Q: What does ωB97M-V/SMD//B3LYP-D4 give for the aqueous cleavage of the Si-O bond of Si(OH)3-OSiH3 (a cluster model of SiO2) by H2PO4⁻ (3 further explicit waters, etchant at 1 mol/L, associative path) (remark: this method missed its lab check)?
A: The electronic energy of the reactant complex relative to the separated reactants is -60.0 kJ/mol, the electronic energy of the first transition state relative to the separated reactants (Si-O forms) is -30.1 kJ/mol, the electronic energy of the first intermediate relative to the separated reactants (adduct) is -35.2 kJ/mol, the electronic energy of the second transition state relative to the separated reactants (H transfer) is -1.1 kJ/mol, the electronic energy of the second intermediate relative to the separated reactants (adduct) is -3.9 kJ/mol and the electronic energy of the third transition state relative to the separated reactants (Si-O breaks) is -1.3 kJ/mol.

Q: What does ωB97M-V/SMD//B3LYP-D4 give for the aqueous cleavage of the Ga-N bond of GaCl2(H2O)-NH2 (a cluster model of GaN) by HBr (3 further explicit waters, etchant at 1 mol/L, its parts already together, a path on which the metal first binds the new group) (remark: this method missed its lab check; includes the metal's uptake of water; the metal may hold too few waters)?
A: The electronic energy of the reactant complex relative to the separated reactants is -60.4 kJ/mol, the electronic energy of the first transition state relative to the separated reactants (Ga-Br forms) is -41.7 kJ/mol, the electronic energy of the intermediate relative to the separated reactants (with the bond whole and a new group other than water on the metal) is -62.2 kJ/mol, the electronic energy of the second transition state relative to the separated reactants (Ga-N breaks and H transfer) is -7.2 kJ/mol and the electronic energy of the product complex relative to the separated reactants is -77.6 kJ/mol.

Q: What does ωB97M-V/SMD//B3LYP-D4 give for Ge–F bond cleavage in Ge(OH)$_{3}$-F by OH⁻ in aqueous solution (3 additional explicit H₂O, etchant at 1 mol L⁻¹, associative reaction path) (remark: this method missed its lab check)?
A: The electronic energy of the reactant complex relative to the separated reactants is -94.3 kJ/mol, the electronic energy of the first transition state relative to the separated reactants (Ge-O forms and 2 H transfers) is -66.1 kJ/mol, the electronic energy of the intermediate relative to the separated reactants (adduct) is -136.4 kJ/mol, the electronic energy of the second transition state relative to the separated reactants (Ge-F breaks) is -115.0 kJ/mol and the electronic energy of the product complex relative to the separated reactants is -127.5 kJ/mol.

Task: estimate the ωB97M-V/SMD//B3LYP-D4 result for the aqueous cleavage of the Si-O bond of Si(CH3)3-OSiH3 (a cluster model of a low-k organosilicate) by acetic acid (3 additional explicit H₂O, etchant at 1 mol L⁻¹, associative reaction path) (remark: this method missed its lab check).
Answer: electronic energy of the reactant complex relative to the separated reactants -33.2 kJ/mol, electronic energy of the first transition state relative to the separated reactants (Si-O forms) 53.4 kJ/mol, electronic energy of the intermediate relative to the separated reactants (adduct) 50.9 kJ/mol, electronic energy of the second transition state relative to the separated reactants (Si-O breaks and H transfer) 49.7 kJ/mol and electronic energy of the product complex relative to the separated reactants -9.0 kJ/mol

Q: What does ωB97M-V/SMD//B3LYP-D4 give for the wet chemical oxidation of the Si-Si bond in silicon (cluster model Si(OH)$_{3}$-SiH$_{3}$) by aqueous HO$_{2}$⁻ (reactants plus 3 explicit H2O, etchant conc. 1 M, multistep oxidative route) (remark: this method missed its lab check)?
A: The electronic energy of the reactant complex relative to the separated reactants is -78.7 kJ/mol, the electronic energy of the first transition state relative to the separated reactants (Si-O forms) is -56.9 kJ/mol, the electronic energy of the intermediate relative to the separated reactants (adduct) is -72.8 kJ/mol, the electronic energy of the second transition state relative to the separated reactants (Si-O forms, Si-Si breaks, O-O breaks and H transfer) is -46.0 kJ/mol and the electronic energy of the product complex relative to the separated reactants is -628.3 kJ/mol.

Task: estimate the ωB97M-V/SMD//B3LYP-D4 result for the breaking of the Ge-O bond in a cluster model of GeO$_{2}$, GeCl$_{3}$-OGeH$_{3}$, on reaction with HF$_{2}$⁻ in the aqueous phase (3 additional explicit H₂O, etchant at 1 mol L⁻¹, associative reaction path) (remark: this method missed its lab check).
Answer: electronic energy of the reactant complex relative to the separated reactants -30.2 kJ/mol, electronic energy of the first intermediate relative to the separated reactants (adduct) -68.0 kJ/mol, electronic energy of the second transition state relative to the separated reactants (Ge-O forms and H transfer) -49.2 kJ/mol, electronic energy of the second intermediate relative to the separated reactants (adduct) -78.9 kJ/mol, electronic energy of the third transition state relative to the separated reactants (2 H transfers) -64.4 kJ/mol and electronic energy of the third intermediate relative to the separated reactants (adduct) -79.0 kJ/mol

Q: What does ωB97M-V/SMD//B3LYP-D4 give for the rupture of the Si–N linkage upon HF$_{2}$⁻ attack on Si(OH)$_{3}$–NHSiF$_{3}$ (a molecular model of silicon nitride) in aqueous media (3 additional explicit H₂O, etchant at 1 mol L⁻¹, associative reaction path) (remark: this method missed its lab check)?
A: The electronic energy of the reactant complex relative to the separated reactants is -64.0 kJ/mol, the electronic energy of the first transition state relative to the separated reactants (Si-F forms and H transfer) is 8.3 kJ/mol, the electronic energy of the first intermediate relative to the separated reactants (adduct) is -65.9 kJ/mol, the electronic energy of the second transition state relative to the separated reactants (2 H transfers) is -54.3 kJ/mol, the electronic energy of the second intermediate relative to the separated reactants (adduct) is -66.3 kJ/mol and the electronic energy of the third transition state relative to the separated reactants (2 H transfers) is -24.5 kJ/mol.

Q: What does ωB97M-V/SMD//B3LYP-D4 give for the Ge(GeH$_{3}$)$_{3}$-H + H$_{2}$O$_{2}$ reaction (Ge–H oxidation, aqueous, Ge cluster model) (single-step oxidation in 1 M etchant, 3 extra water molecules treated explicitly) (remark: this method missed its lab check)?
A: The electronic energy of the reactant complex relative to the separated reactants is -25.5 kJ/mol and the electronic energy of the product complex relative to the separated reactants is -392.7 kJ/mol.

Task: estimate the ωB97M-V/SMD//B3LYP-D4 result for wet-chemical scission of the yttrium silicate model compound Y(OH)$_{2}$(H$_{2}$O)–OSi(OH)$_{3}$ at its Y–O bond by aqueous H$_{2}$O$_{2}$ along a pathway that conserves the O–O bond (3 additional explicit water molecules, 1 M etchant, pathway in which the metal first binds the incoming group) (remark: this method missed its lab check; includes the metal's uptake of water; the metal may hold too few waters; forms with a further bridge, which can be much lower, were left out).
Answer: electronic energy of the reactant complex relative to the separated reactants -116.5 kJ/mol, electronic energy of the first transition state relative to the separated reactants (Y-O forms) -98.3 kJ/mol, electronic energy of the first intermediate relative to the separated reactants (with the bond whole and a new group other than water on the metal) -111.5 kJ/mol, electronic energy of the second transition state relative to the separated reactants (2 H transfers) -84.4 kJ/mol, electronic energy of the second intermediate relative to the separated reactants (with the bond whole and a new group other than water on the metal) -135.3 kJ/mol and electronic energy of the third transition state relative to the separated reactants (2 H transfers) -88.1 kJ/mol

Q: What does ωB97M-V/SMD//B3LYP-D4 give for cleavage of the Si–C bond in Si(OH)$_{3}$-CH$_{3}$, a molecular model of low-k organosilicate glass, by aqueous HF (3 additional explicit H₂O, etchant at 1 mol L⁻¹, associative reaction path) (remark: this method missed its lab check)?
A: The electronic energy of the reactant complex relative to the separated reactants is -31.0 kJ/mol, the electronic energy of the first transition state relative to the separated reactants (Si-F forms and H transfer) is 13.7 kJ/mol, the electronic energy of the intermediate relative to the separated reactants (adduct) is -4.2 kJ/mol, the electronic energy of the second transition state relative to the separated reactants (Si-C breaks and 2 H transfers) is 105.2 kJ/mol and the electronic energy of the product complex relative to the separated reactants is -139.4 kJ/mol.

Q: What does ωB97M-V/SMD//B3LYP-D4 give for the aqueous cleavage of the Ga-Sb bond of Ga(OH)2(H2O)-SbH2 (a cluster model of GaSb) by H3PO4 (3 further explicit waters, etchant at 1 mol/L, a path on which the metal first binds the new group) (remark: this method missed its lab check; includes the metal's uptake of water; the metal may hold too few waters)?
A: The electronic energy of the reactant complex relative to the separated reactants is -98.8 kJ/mol, the electronic energy of the first transition state relative to the separated reactants (Ga-O forms) is -69.5 kJ/mol, the electronic energy of the first intermediate relative to the separated reactants (with the bond whole and a new group other than water on the metal) is -105.4 kJ/mol, the electronic energy of the second transition state relative to the separated reactants (2 H transfers) is -1.7 kJ/mol, the electronic energy of the second intermediate relative to the separated reactants (with the bond whole and a new group other than water on the metal) is -42.0 kJ/mol and the electronic energy of the third transition state relative to the separated reactants (Ga-Sb breaks) is -35.6 kJ/mol.

Q: What does ωB97M-V/SMD//B3LYP-D4 give for Ge–H oxidation in GeH(SiH$_{3}$)$_{2}$–H (SiGe model cluster) by HO$_{2}$⁻(aq) (3 further explicit waters, etchant at 1 mol/L) (remark: this method missed its lab check)?
A: The electronic energy of the reactant complex relative to the separated reactants is -24.0 kJ/mol and the electronic energy of the product complex relative to the separated reactants is -383.7 kJ/mol.